Simulation summary

Nb4Mo3Pt in Pmmm, (001) biaxial strain, ε = +4.5% by HSE06 → mean atomic volume 17.2 Å3/atom
MoPd3 in Pmmn by HSE06 (remark: without LO-TO splitting) → highest-frequency Γ mode without LO–TO splitting 236 1/cm